DFT results

Q: What does PW91 give for Hg substituting for Si in Heusler Co2MnSi [Fm-3m] (1 in 8)?
A: The DOS near EF (about ±0.4 eV) is 0.442 states/eV per atom, the total magnetic moment per cell is 38.01 Bohr magnetons and the largest local spin magnetic moment μ_spin is 2.955 Bohr magnetons.

Q: What does PBE+D3(BJ) give for ScSbSe2Te [R3m, no. 160]?
A: The a is 3.983 angstrom, the c is 28.63 angstrom, the D_calc is 5.727 g/cc, the ⟨dNN⟩ is 2.790 angstrom and the mean interlayer spacing ⟨d⟩ is 9.543 angstrom.